| compound | space group | system | theory | energy of substitution [eV] |
|---|---|---|---|---|
| Ti3Cu4In | P4/mmm | Sn substituting for In, 1 in 4 | PET-OMat-S (machine-learned potential) | -0.16 |
| ZrTa5Al2C4 | P-3m1 | W substituting for Ta (site 3 of 3), 1 in 20 | hybrid DFT (HSE06) | 2.09 |